Relaxed structures from a DFT study of Li on Ga's site next to Zn on Ga's site in GaN (P63mc)

They can include metastable forms and reference structures, such as a clean host or a free molecule. Learned potentials proposed many of the starting structures, and made any amorphous part.

A periodic cell (Ga148LiN150Zn, charge -1, net moment 2 μB), relaxed in HSE06:
300
Lattice="15.9242 0 0 -7.9621 13.7908 0 0 0 15.534" pbc="T T T"
Ga 9.551 1.839 0
Ga 3.228 1.86 0.003
Ga -3.187 7.358 0
Ga 3.187 7.359 0.001
Ga 6.371 7.354 0.001
Ga 1.592 10.113 -0.001
Ga 4.774 10.109 0.001
Ga -6.366 12.823 0.003
N 0.009 1.833 2.008
N 3.198 1.843 1.963
N 6.375 1.839 1.953
N 9.555 1.839 1.954
N 12.738 1.837 1.952
N -1.591 4.598 1.952
N 1.596 4.601 1.956
N 4.782 4.6 1.954
N 7.964 4.597 1.953
N 11.148 4.596 1.952
N -3.185 7.354 1.954
N 0 7.356 1.952
N 3.187 7.357 1.956
N 6.371 7.354 1.955
N 9.555 7.353 1.953
N -4.775 10.108 1.953
N -1.592 10.112 1.953
N 1.592 10.113 1.954
N 4.776 10.11 1.956
N 7.962 10.107 1.954
N -6.367 12.857 1.963
N -3.183 12.87 1.953
N 0 12.871 1.953
N 3.184 12.87 1.952
N 6.367 12.865 1.956
Ga 1.591 0.92 2.58
Ga 4.783 0.918 2.589
Ga 7.964 0.919 2.588
Ga 11.15 0.919 2.585
Ga 14.345 0.921 2.579
Ga 0.005 3.665 2.579
Ga 3.185 3.681 2.588
Ga 6.371 3.677 2.587
Ga 9.556 3.677 2.587
Ga 12.745 3.674 2.582
Ga -1.591 6.432 2.585
Ga 1.593 6.434 2.586
Ga 4.778 6.436 2.589
Ga 7.963 6.435 2.588
Ga 11.148 6.434 2.587
Ga -3.184 9.192 2.588
Ga 0 9.193 2.587
Ga 3.184 9.194 2.589
Ga 6.37 9.192 2.589
Ga 9.555 9.192 2.587
Ga -4.773 11.947 2.589
Ga 7.959 11.949 2.588
Ga -1.593 11.952 2.587
Ga 1.593 11.952 2.587
Ga 4.778 11.952 2.586
N 1.602 0.914 4.545
N 4.781 0.918 4.543
N 7.962 0.919 4.542
N 11.145 0.918 4.54
N 14.327 0.915 4.545
N 0.001 3.683 4.545
N 3.187 3.678 4.543
N 6.371 3.677 4.542
N 9.554 3.677 4.541
N 12.739 3.678 4.538
N -1.593 6.438 4.54
N 1.593 6.439 4.541
N 4.778 6.436 4.543
N 7.962 6.435 4.543
N 11.147 6.435 4.541
N -3.185 9.193 4.542
N -0.001 9.195 4.541
N 3.184 9.194 4.543
N 6.369 9.192 4.543
N 9.555 9.192 4.542
N -4.774 11.948 4.543
N 4.774 11.949 4.541
N 7.962 11.949 4.542
N -1.592 11.951 4.541
N 1.591 11.951 4.541
Ga 0.004 1.836 5.163
Ga 3.186 1.837 5.177
Ga 6.37 1.839 5.179
Ga 9.554 1.838 5.176
Ga 12.74 1.837 5.171
Ga -1.591 4.597 5.171
Ga 1.593 4.598 5.173
Ga 4.778 4.596 5.178
Ga 7.962 4.596 5.178
Ga 11.148 4.596 5.175
Ga -3.185 7.355 5.176
Ga 0 7.355 5.175
Ga 3.185 7.355 5.177
Ga 6.37 7.355 5.178
Ga 9.555 7.355 5.178
Ga -4.777 10.113 5.179
Ga -1.593 10.114 5.177
Ga 1.591 10.113 5.177
Ga 4.777 10.113 5.177
Ga 7.962 10.113 5.178
Ga -6.368 12.871 5.177
Ga -3.185 12.871 5.179
Ga -0.001 12.871 5.177
Ga 3.184 12.871 5.175
Ga 6.369 12.87 5.173
N 0.001 1.838 7.125
N 3.185 1.839 7.129
N 6.368 1.839 7.131
N 9.552 1.839 7.129
N 12.734 1.84 7.125
N -1.596 4.6 7.125
N 1.596 4.6 7.125
N 4.778 4.597 7.129
N 7.961 4.597 7.131
N 11.145 4.598 7.128
N -3.187 7.357 7.129
N -0.001 7.357 7.128
N 3.185 7.356 7.129
N 6.369 7.355 7.131
N 9.554 7.355 7.131
N -4.779 10.113 7.131
N -1.594 10.114 7.131
N 1.591 10.114 7.13
N 4.776 10.112 7.13
N 7.962 10.112 7.129
N -6.37 12.87 7.129
N -3.186 12.872 7.13
N -0.002 12.871 7.13
N 3.183 12.87 7.128
N 6.368 12.866 7.125
Ga 14.329 0.916 7.749
Ga 0.001 3.681 7.749
Ga 1.596 0.917 7.77
Ga 4.774 0.92 7.773
Ga 7.959 0.92 7.768
Ga 11.144 0.919 7.763
Ga 3.185 3.675 7.768
Ga 6.367 3.677 7.77
Ga 9.553 3.678 7.766
Ga 12.738 3.678 7.761
Ga -1.593 6.438 7.763
Ga 1.592 6.436 7.765
Ga 4.777 6.434 7.768
Ga 7.961 6.436 7.768
Ga 11.146 6.436 7.766
Ga -3.187 9.196 7.768
Ga -0.002 9.195 7.767
Ga 3.184 9.194 7.766
Ga 6.37 9.194 7.768
Ga 9.553 9.195 7.77
Ga -4.78 11.954 7.773
Ga -1.596 11.954 7.769
Ga 1.59 11.953 7.767
Ga 4.776 11.951 7.765
Ga 7.964 11.952 7.769
N 1.592 0.919 9.723
N 4.774 0.919 9.717
N 7.959 0.92 9.719
N 11.142 0.918 9.715
N 14.322 0.914 9.7
N 0 3.688 9.7
N 3.184 3.681 9.712
N 6.368 3.678 9.721
N 9.553 3.678 9.719
N 12.737 3.678 9.713
N -1.594 6.44 9.715
N 1.591 6.441 9.716
N 4.777 6.437 9.718
N 7.961 6.436 9.72
N 11.146 6.436 9.719
N -3.187 9.195 9.719
N -0.002 9.195 9.719
N 3.182 9.195 9.718
N 6.368 9.193 9.718
N 9.553 9.195 9.721
N -4.779 11.954 9.717
N -1.595 11.953 9.72
N 1.589 11.952 9.719
N 4.772 11.95 9.716
N 7.958 11.95 9.712
Ga 0 1.838 10.294
Ga 12.737 1.838 10.345
Ga -1.593 4.599 10.345
Ga 3.184 1.844 10.402
Ga 6.361 1.837 10.362
Ga 9.551 1.838 10.354
Ga 1.597 4.598 10.35
Ga 4.772 4.596 10.362
Ga 7.959 4.596 10.357
Ga 11.146 4.597 10.355
Ga -3.186 7.358 10.354
Ga 0 7.356 10.356
Ga 3.185 7.356 10.355
Ga 6.368 7.356 10.357
Ga 9.553 7.357 10.357
Ga -4.78 10.121 10.362
Ga -1.596 10.116 10.357
Ga 1.591 10.114 10.356
Ga 4.776 10.112 10.355
Ga 7.96 10.118 10.362
Ga -6.375 12.869 10.402
Ga -3.192 12.875 10.362
Ga -0.004 12.872 10.357
Ga 3.183 12.871 10.356
Ga 6.371 12.866 10.35
N -0.205 1.957 12.229
N 6.382 1.839 12.31
N 9.554 1.839 12.306
N 12.723 1.842 12.294
N 3.228 1.883 12.305
N -1.604 4.609 12.294
N 1.604 4.613 12.297
N 4.786 4.617 12.311
N 7.964 4.597 12.309
N 11.147 4.597 12.307
N -3.186 7.355 12.306
N 0 7.358 12.309
N 3.187 7.361 12.306
N 6.37 7.354 12.308
N 9.555 7.352 12.309
N -4.771 10.102 12.31
N -1.593 10.114 12.31
N 1.591 10.114 12.308
N 4.773 10.107 12.306
N 7.949 10.095 12.311
N -6.387 12.811 12.305
N -3.188 12.873 12.311
N -0.001 12.87 12.31
N 3.182 12.869 12.309
N 6.361 12.853 12.297
Li 1.682 0.868 12.881
Ga 4.749 0.936 12.933
Ga 7.959 0.919 12.944
Ga 11.137 0.916 12.947
Ga 3.191 3.66 12.939
Ga 6.364 3.677 12.94
Ga 9.553 3.677 12.944
Ga 12.74 3.677 12.945
Ga -1.595 6.445 12.947
Ga 1.599 6.442 12.947
Ga 4.779 6.439 12.945
Ga 7.961 6.436 12.943
Ga 11.146 6.436 12.944
Ga -3.187 9.196 12.944
Ga -0.002 9.197 12.945
Ga 3.183 9.195 12.945
Ga 6.367 9.19 12.945
Ga 9.552 9.198 12.94
Ga 4.775 11.942 12.947
Ga -4.807 11.967 12.933
Ga -1.603 11.958 12.944
Ga 1.589 11.952 12.945
Ga 7.98 11.955 12.94
Ga 14.279 0.873 12.973
Ga 0.013 3.746 12.973
N 4.797 0.919 14.897
N 7.964 0.918 14.898
N 11.128 0.918 14.897
N 14.255 0.873 14.874
N 3.192 3.691 14.902
N 6.372 3.68 14.898
N 9.554 3.678 14.898
N 12.739 3.677 14.895
N 0.002 3.767 14.874
N 4.78 6.442 14.9
N 7.962 6.435 14.898
N 11.146 6.435 14.898
N -1.601 6.452 14.897
N 1.602 6.452 14.899
N -3.183 9.192 14.898
N -0.001 9.196 14.898
N 3.182 9.195 14.898
N 6.365 9.188 14.9
N 9.553 9.19 14.898
N -4.767 11.934 14.897
N 4.767 11.935 14.899
N 7.954 11.938 14.902
N -1.592 11.951 14.899
N 1.589 11.951 14.898
N 1.641 0.891 15.072
Ga 6.376 1.839 15.53
Ga 12.738 1.829 15.528
Zn -0.049 1.867 15.51
Ga -1.585 4.602 15.528
Ga 1.59 4.6 15.531
Ga 4.779 4.603 15.531
Ga 7.963 4.597 15.532
Ga 11.15 4.594 15.531
Ga 0.001 7.354 15.529
Ga 9.554 7.354 15.532
Ga -4.775 10.106 15.53
Ga -1.593 10.114 15.532
Ga 7.957 10.108 15.531
Ga -3.188 12.873 15.527
Ga -0.002 12.871 15.532
Ga 3.186 12.87 15.529
Ga 6.365 12.871 15.531

A periodic cell (Ga148LiN150Zn, charge -2, net moment 1 μB), relaxed in HSE06:
300
Lattice="15.9242 0 0 -7.9621 13.7908 0 0 0 15.534" pbc="T T T"
Ga 6.374 1.841 0
Ga 9.555 1.839 0
Li -0.127 1.912 0.007
Ga 3.213 1.869 0.026
Ga 7.963 4.597 -0.001
Ga -3.185 7.354 0
Ga 3.183 7.357 0
Ga 6.369 7.355 0.001
Ga 9.555 7.354 -0.001
Ga -4.777 10.107 0
Ga 4.774 10.113 0
Ga -6.382 12.831 0.026
N 12.738 1.837 1.949
N -1.592 4.599 1.949
N 0.015 1.83 2.009
N 3.201 1.846 1.973
N 6.375 1.839 1.956
N 9.554 1.839 1.956
N 1.599 4.604 1.953
N 4.782 4.6 1.956
N 7.964 4.597 1.955
N 11.147 4.597 1.952
N -3.186 7.355 1.956
N 0 7.357 1.951
N 3.187 7.358 1.957
N 6.371 7.354 1.956
N 9.555 7.353 1.955
N -4.776 10.108 1.956
N -1.593 10.113 1.954
N 1.592 10.113 1.954
N 4.776 10.109 1.957
N 7.961 10.107 1.956
N -6.368 12.853 1.973
N -3.184 12.871 1.956
N 0 12.871 1.954
N 3.183 12.87 1.951
N 6.367 12.862 1.953
Ga 1.571 0.931 2.569
Ga 4.778 0.92 2.593
Ga 7.965 0.92 2.588
Ga 11.159 0.922 2.579
Ga 14.367 0.933 2.554
Ga 0.006 3.64 2.554
Ga 3.179 3.683 2.589
Ga 6.369 3.678 2.588
Ga 9.559 3.677 2.585
Ga 12.751 3.671 2.573
Ga -1.589 6.424 2.579
Ga 1.591 6.429 2.581
Ga 4.776 6.436 2.588
Ga 7.963 6.435 2.589
Ga 11.149 6.432 2.585
Ga -3.184 9.19 2.588
Ga 0 9.19 2.585
Ga 3.185 9.193 2.589
Ga 6.369 9.194 2.588
Ga 9.554 9.193 2.588
Ga -4.778 11.95 2.593
Ga -1.594 11.952 2.587
Ga 1.595 11.953 2.585
Ga 4.782 11.956 2.581
Ga 7.954 11.954 2.589
N 1.608 0.91 4.548
N 4.784 0.918 4.547
N 7.963 0.919 4.543
N 11.143 0.918 4.538
N 14.323 0.912 4.54
N 0.002 3.688 4.54
N 3.188 3.68 4.545
N 6.371 3.678 4.543
N 9.554 3.678 4.542
N 12.738 3.678 4.535
N -1.593 6.439 4.538
N 1.594 6.441 4.539
N 4.778 6.437 4.543
N 7.962 6.435 4.544
N 11.146 6.435 4.542
N -3.184 9.193 4.543
N 0 9.195 4.541
N 3.184 9.194 4.544
N 6.369 9.192 4.543
N 9.555 9.192 4.543
N -4.773 11.946 4.547
N 4.773 11.948 4.539
N 7.961 11.948 4.545
N -1.591 11.951 4.542
N 1.591 11.951 4.541
Ga 0.002 1.837 5.143
Ga 3.183 1.836 5.175
Ga 6.371 1.839 5.179
Ga 9.557 1.838 5.175
Ga 12.744 1.836 5.165
Ga -1.588 4.593 5.165
Ga 1.587 4.596 5.169
Ga 4.776 4.596 5.177
Ga 7.963 4.596 5.178
Ga 11.152 4.594 5.173
Ga -3.183 7.353 5.175
Ga 0 7.353 5.173
Ga 3.183 7.354 5.176
Ga 6.369 7.355 5.179
Ga 9.556 7.354 5.178
Ga -4.777 10.112 5.179
Ga -1.592 10.113 5.178
Ga 1.592 10.113 5.177
Ga 4.777 10.115 5.176
Ga 7.962 10.114 5.177
Ga -6.369 12.874 5.175
Ga -3.185 12.871 5.179
Ga 0 12.871 5.178
Ga 3.186 12.872 5.173
Ga 6.367 12.876 5.169
N 0 1.839 7.111
N 3.187 1.84 7.128
N 6.371 1.84 7.131
N 9.553 1.839 7.129
N 12.734 1.84 7.121
N -1.596 4.6 7.121
N 1.594 4.601 7.123
N 4.78 4.599 7.129
N 7.962 4.597 7.132
N 11.145 4.598 7.127
N -3.186 7.356 7.129
N -0.001 7.357 7.127
N 3.185 7.356 7.13
N 6.369 7.355 7.132
N 9.554 7.355 7.132
N -4.778 10.111 7.131
N -1.593 10.114 7.131
N 1.591 10.114 7.131
N 4.776 10.112 7.13
N 7.962 10.11 7.129
N -6.37 12.868 7.128
N -3.184 12.87 7.13
N -0.001 12.871 7.131
N 3.183 12.871 7.127
N 6.367 12.867 7.123
Ga 1.587 0.922 7.766
Ga 4.774 0.92 7.769
Ga 7.961 0.92 7.769
Ga 11.149 0.92 7.764
Ga 14.334 0.921 7.753
Ga -0.001 3.675 7.753
Ga 3.182 3.677 7.764
Ga 6.368 3.677 7.77
Ga 9.555 3.677 7.767
Ga 12.741 3.676 7.761
Ga -1.593 6.433 7.764
Ga 1.591 6.433 7.766
Ga 4.776 6.435 7.769
Ga 7.962 6.436 7.769
Ga 11.147 6.434 7.767
Ga -3.186 9.193 7.769
Ga -0.001 9.192 7.768
Ga 3.185 9.194 7.768
Ga 6.369 9.195 7.769
Ga 9.553 9.195 7.77
Ga -4.78 11.954 7.769
Ga -1.595 11.953 7.771
Ga 1.593 11.953 7.768
Ga 4.778 11.954 7.766
Ga 7.96 11.954 7.764
N 1.588 0.922 9.712
N 4.779 0.917 9.713
N 7.961 0.92 9.72
N 11.142 0.918 9.713
N 14.323 0.916 9.695
N -0.002 3.686 9.695
N 3.184 3.683 9.707
N 6.368 3.678 9.721
N 9.553 3.678 9.719
N 12.737 3.679 9.709
N -1.594 6.44 9.713
N 1.591 6.44 9.715
N 4.776 6.437 9.719
N 7.961 6.436 9.721
N 11.145 6.436 9.719
N -3.186 9.194 9.72
N -0.001 9.195 9.72
N 3.183 9.194 9.719
N 6.368 9.193 9.719
N 9.553 9.194 9.721
N 7.957 11.949 9.707
N -4.775 11.951 9.713
N -1.593 11.952 9.722
N 1.591 11.952 9.72
N 4.773 11.951 9.715
Ga -0.013 1.846 10.365
Ga 3.179 1.841 10.37
Ga 6.364 1.837 10.362
Ga 9.555 1.838 10.358
Ga 12.743 1.837 10.356
Ga -1.59 4.594 10.356
Ga 1.588 4.592 10.355
Ga 4.769 4.595 10.362
Ga 7.96 4.596 10.359
Ga 11.15 4.595 10.358
Ga -3.184 7.354 10.358
Ga -0.001 7.352 10.359
Ga 3.181 7.354 10.359
Ga 6.367 7.356 10.359
Ga 9.554 7.357 10.359
Ga -4.779 10.119 10.362
Ga -1.594 10.114 10.359
Ga 1.591 10.113 10.358
Ga 4.776 10.117 10.359
Ga 7.96 10.121 10.362
Ga -6.375 12.875 10.37
Ga -3.191 12.875 10.361
Ga -0.002 12.872 10.359
Ga 3.187 12.874 10.359
Ga 6.371 12.878 10.355
N 6.381 1.838 12.311
N 9.55 1.839 12.308
N 12.715 1.843 12.293
N -0.082 1.886 12.268
N 3.24 1.876 12.284
N -1.609 4.615 12.293
N 1.597 4.602 12.294
N 4.784 4.611 12.311
N 7.962 4.598 12.31
N 11.141 4.6 12.307
N -3.187 7.358 12.308
N -0.001 7.357 12.309
N 3.183 7.359 12.308
N 6.368 7.355 12.31
N 9.553 7.354 12.31
N -4.772 10.103 12.311
N -1.592 10.114 12.311
N 1.591 10.114 12.31
N 4.773 10.112 12.308
N 7.953 10.1 12.311
N -6.375 12.804 12.284
N -3.186 12.872 12.312
N -0.001 12.87 12.311
N 3.182 12.871 12.309
N 6.367 12.865 12.294
Zn 1.543 0.947 12.917
Ga 4.759 0.932 12.94
Ga 7.963 0.921 12.946
Ga 3.179 3.668 12.94
Ga 6.364 3.677 12.943
Ga 9.556 3.677 12.945
Ga 12.746 3.673 12.941
Ga 1.59 6.423 12.95
Ga 4.774 6.438 12.946
Ga 7.96 6.436 12.945
Ga 11.148 6.435 12.945
Ga -3.186 9.192 12.947
Ga -0.001 9.191 12.947
Ga 3.184 9.194 12.947
Ga 6.366 9.195 12.946
Ga 9.552 9.198 12.943
Ga -4.798 11.96 12.94
Ga -1.599 11.956 12.947
Ga 1.594 11.953 12.947
Ga 4.787 11.96 12.95
Ga 7.967 11.961 12.94
Ga 11.151 0.924 12.95
Ga 14.334 0.931 12.973
Ga -0.009 3.669 12.973
Ga -1.595 6.429 12.95
N 1.776 0.813 14.89
N 4.792 0.921 14.901
N 7.961 0.919 14.901
N 11.125 0.921 14.9
N 14.261 0.872 14.864
N 3.192 3.69 14.9
N 6.371 3.681 14.9
N 9.552 3.68 14.899
N 12.736 3.679 14.892
N 0.005 3.762 14.864
N 4.78 6.442 14.9
N 7.961 6.436 14.899
N 11.143 6.436 14.899
N -1.605 6.454 14.9
N 1.605 6.455 14.899
N -3.186 9.195 14.901
N -0.001 9.197 14.9
N 3.183 9.194 14.9
N 6.366 9.188 14.9
N 9.552 9.19 14.9
N -4.772 11.938 14.901
N 4.767 11.931 14.899
N 7.955 11.939 14.9
N -1.594 11.953 14.901
N 1.589 11.951 14.9
Ga 12.77 1.821 15.514
Ga -1.562 4.578 15.514
Ga 1.562 4.583 15.519
Ga 4.772 4.603 15.532
Ga 11.158 4.59 15.528
Ga 0 7.346 15.525
Ga -1.594 10.113 15.532
Ga 1.592 10.113 15.532
Ga 7.955 10.114 15.532
Ga -3.192 12.875 15.531
Ga -0.001 12.872 15.532
Ga 3.192 12.875 15.525
Ga 6.366 12.905 15.519

A periodic cell (Ga148LiN150Zn, charge -3), relaxed in HSE06:
300
Lattice="15.9242 0 0 -7.9621 13.7908 0 0 0 15.534" pbc="T T T"
Ga 9.554 1.838 0.001
Ga 7.96 4.596 -0.001
Ga -3.185 7.355 0.001
Ga 3.183 7.353 0
Ga 6.369 7.355 0.001
Ga 9.554 7.357 -0.001
Ga 1.593 10.112 -0.001
Ga 4.778 10.115 0
N 3.204 1.846 1.969
N 6.376 1.84 1.958
N 9.55 1.84 1.959
N 12.728 1.84 1.954
N -1.599 4.605 1.954
N 1.597 4.604 1.954
N 4.782 4.601 1.956
N 7.962 4.598 1.957
N 11.143 4.599 1.955
N -3.189 7.357 1.959
N -0.001 7.358 1.953
N 3.187 7.358 1.958
N 6.37 7.354 1.958
N 9.553 7.353 1.957
N -4.775 10.106 1.958
N -1.592 10.112 1.956
N 1.592 10.113 1.956
N 4.775 10.109 1.958
N 7.96 10.106 1.956
N -6.367 12.85 1.969
N -3.183 12.87 1.953
N 0 12.871 1.956
N 3.182 12.87 1.953
N 6.365 12.863 1.954
N -0.008 1.843 2.054
Ga 1.564 0.935 2.53
Ga 4.769 0.923 2.582
Ga 7.961 0.921 2.588
Ga 11.155 0.923 2.58
Ga 14.36 0.936 2.557
Ga -0.001 3.644 2.557
Ga 3.176 3.672 2.578
Ga 6.366 3.677 2.585
Ga 9.556 3.677 2.587
Ga 12.749 3.671 2.575
Ga -1.592 6.426 2.58
Ga 1.591 6.425 2.579
Ga 4.775 6.433 2.586
Ga 7.962 6.435 2.589
Ga 11.148 6.433 2.587
Ga -3.187 9.193 2.588
Ga -0.001 9.19 2.585
Ga 3.185 9.193 2.588
Ga 6.37 9.196 2.586
Ga 9.553 9.197 2.585
Ga -4.785 11.956 2.582
Ga -1.597 11.954 2.583
Ga 1.595 11.954 2.585
Ga 4.785 11.958 2.579
Ga 7.962 11.961 2.578
N 1.607 0.911 4.538
N 4.786 0.917 4.543
N 7.962 0.918 4.545
N 11.14 0.918 4.541
N 14.313 0.91 4.549
N -0.001 3.698 4.549
N 3.187 3.682 4.543
N 6.371 3.678 4.543
N 9.552 3.678 4.544
N 12.735 3.679 4.539
N -1.595 6.442 4.541
N 1.594 6.443 4.54
N 4.778 6.437 4.544
N 7.962 6.435 4.545
N 11.145 6.436 4.544
N -3.184 9.193 4.545
N 0 9.195 4.543
N 3.183 9.194 4.545
N 6.368 9.191 4.544
N 9.554 9.191 4.543
N -4.771 11.945 4.543
N 4.771 11.947 4.54
N 7.959 11.947 4.543
N -1.59 11.95 4.541
N 1.59 11.951 4.543
Ga 0.002 1.837 5.126
Ga 3.178 1.834 5.163
Ga 6.368 1.838 5.176
Ga 9.555 1.837 5.176
Ga 12.742 1.836 5.169
Ga -1.589 4.595 5.169
Ga 1.588 4.596 5.168
Ga 4.773 4.595 5.174
Ga 7.961 4.596 5.179
Ga 11.15 4.594 5.175
Ga -3.184 7.355 5.176
Ga 0 7.353 5.173
Ga 3.183 7.354 5.176
Ga 6.368 7.355 5.179
Ga 9.554 7.356 5.179
Ga -4.778 10.115 5.176
Ga -1.593 10.114 5.177
Ga 1.591 10.113 5.178
Ga 4.777 10.115 5.176
Ga 7.962 10.117 5.175
Ga -6.369 12.878 5.163
Ga -3.186 12.872 5.173
Ga -0.001 12.871 5.177
Ga 3.186 12.872 5.173
Ga 6.367 12.875 5.168
N -0.001 1.839 7.103
N 3.188 1.84 7.121
N 6.372 1.84 7.129
N 9.552 1.839 7.131
N 12.732 1.841 7.125
N -1.599 4.601 7.125
N 1.595 4.602 7.123
N 4.781 4.599 7.128
N 7.961 4.597 7.133
N 11.143 4.598 7.13
N -3.187 7.356 7.131
N -0.001 7.357 7.129
N 3.185 7.356 7.131
N 6.369 7.355 7.133
N 9.553 7.355 7.133
N -4.778 10.11 7.129
N -1.592 10.113 7.132
N 1.591 10.113 7.133
N 4.776 10.112 7.131
N 7.961 10.108 7.128
N -6.369 12.867 7.121
N -3.182 12.869 7.125
N 0 12.871 7.132
N 3.182 12.87 7.129
N 6.366 12.866 7.123
Ga 1.587 0.922 7.759
Ga 4.772 0.92 7.765
Ga 7.96 0.92 7.77
Ga 11.149 0.92 7.767
Ga 14.337 0.922 7.751
Ga 0 3.671 7.751
Ga 3.182 3.675 7.761
Ga 6.366 3.676 7.77
Ga 9.555 3.677 7.769
Ga 12.741 3.676 7.765
Ga -1.593 6.432 7.767
Ga 1.591 6.432 7.768
Ga 4.776 6.434 7.77
Ga 7.961 6.436 7.771
Ga 11.147 6.435 7.769
Ga -3.187 9.194 7.77
Ga -0.001 9.192 7.77
Ga 3.185 9.193 7.77
Ga 6.37 9.196 7.77
Ga 9.553 9.196 7.77
Ga -4.781 11.955 7.764
Ga -1.596 11.954 7.771
Ga 1.593 11.953 7.77
Ga 4.78 11.954 7.768
Ga 7.962 11.955 7.761
N 1.59 0.92 9.701
N 4.782 0.915 9.706
N 7.962 0.919 9.72
N 11.143 0.918 9.715
N 14.325 0.916 9.693
N -0.001 3.684 9.693
N 3.185 3.683 9.701
N 6.369 3.677 9.72
N 9.553 3.678 9.72
N 12.737 3.679 9.711
N -1.593 6.439 9.715
N 1.591 6.44 9.716
N 4.777 6.437 9.72
N 7.961 6.436 9.722
N 11.146 6.436 9.72
N -3.185 9.193 9.72
N -0.001 9.194 9.722
N 3.184 9.194 9.721
N 6.368 9.193 9.72
N 9.554 9.194 9.72
N -4.772 11.949 9.706
N 7.957 11.948 9.702
N -1.591 11.951 9.721
N 1.592 11.952 9.722
N 4.773 11.95 9.716
Ga -0.005 1.841 10.376
Ga 3.178 1.838 10.372
Ga 6.361 1.835 10.364
Ga 9.556 1.837 10.362
Ga 12.748 1.836 10.36
Ga -1.586 4.59 10.36
Ga 1.588 4.588 10.357
Ga 4.767 4.592 10.364
Ga 7.959 4.594 10.362
Ga 11.152 4.594 10.361
Ga -3.182 7.354 10.362
Ga -0.001 7.35 10.363
Ga 3.181 7.352 10.362
Ga 6.367 7.356 10.362
Ga 9.555 7.358 10.362
Ga -4.778 10.122 10.364
Ga -1.594 10.114 10.362
Ga 1.592 10.113 10.361
Ga 4.778 10.117 10.362
Ga 7.961 10.124 10.364
Ga -6.373 12.876 10.372
Ga -3.193 12.875 10.362
Ga -0.002 12.872 10.362
Ga 3.188 12.874 10.363
Ga 6.375 12.879 10.358
N 6.385 1.837 12.31
N 9.552 1.838 12.31
N 12.717 1.843 12.294
N -0.072 1.88 12.267
N 3.251 1.879 12.271
N -1.608 4.613 12.294
N 1.598 4.6 12.293
N 4.786 4.612 12.309
N 7.962 4.598 12.311
N 11.141 4.6 12.309
N -3.186 7.356 12.31
N 0 7.356 12.312
N 3.184 7.358 12.31
N 6.368 7.355 12.311
N 9.553 7.354 12.311
N -4.769 10.1 12.31
N -1.59 10.113 12.312
N 1.592 10.113 12.312
N 4.774 10.112 12.31
N 7.953 10.098 12.31
N -6.372 12.793 12.271
N -3.184 12.87 12.309
N 0.001 12.869 12.312
N 3.184 12.87 12.312
N 6.369 12.864 12.293
Ga 4.754 0.933 12.949
Ga 3.178 3.658 12.944
Ga 6.362 3.674 12.945
Ga 9.556 3.676 12.948
Ga 12.75 3.671 12.944
Ga 4.775 6.435 12.949
Ga 7.96 6.436 12.947
Ga 11.149 6.435 12.948
Ga 6.369 9.196 12.949
Ga 9.553 9.201 12.945
Ga -4.801 11.965 12.949
Ga -1.602 11.957 12.95
Ga 7.975 11.967 12.944
Zn 1.569 0.932 13.009
Ga 7.962 0.921 12.95
Ga 11.156 0.925 12.955
Ga 14.351 0.935 12.982
Ga -0.004 3.653 12.982
Ga -1.593 6.424 12.955
Ga 1.591 6.416 12.954
Ga -3.187 9.192 12.95
Ga 0 9.189 12.951
Ga 3.186 9.193 12.95
Ga 1.596 11.954 12.951
Ga 4.793 11.963 12.954
N 4.804 0.923 14.901
N 7.964 0.92 14.903
N 11.121 0.923 14.903
N 14.245 0.873 14.866
N 3.194 3.684 14.898
N 6.373 3.681 14.901
N 9.55 3.681 14.901
N 12.731 3.682 14.895
N -0.004 3.775 14.866
N 4.782 6.439 14.903
N 7.961 6.436 14.901
N 11.142 6.437 14.901
N -1.609 6.456 14.903
N 1.606 6.453 14.902
N -3.185 9.191 14.903
N 0 9.195 14.903
N 3.185 9.193 14.902
N 6.369 9.188 14.903
N 9.553 9.188 14.901
N -4.767 11.926 14.901
N 4.769 11.93 14.902
N 7.96 11.941 14.898
N -1.591 11.951 14.903
N 1.591 11.951 14.903
N 1.648 0.887 14.962
Li 0.007 1.834 15.52
Ga 3.138 1.814 15.52
Ga 6.365 1.837 15.532
Ga 12.774 1.823 15.517
Ga -1.561 4.574 15.517
Ga 1.562 4.565 15.515
Ga 4.764 4.589 15.53
Ga 11.157 4.591 15.53
Ga 0 7.341 15.526
Ga -4.778 10.117 15.532
Ga -1.595 10.113 15.532
Ga 7.962 10.128 15.53
Ga -6.373 12.924 15.52
Ga -3.202 12.881 15.522
Ga -0.002 12.873 15.532
Ga 3.196 12.877 15.526
Ga 6.382 12.912 15.515
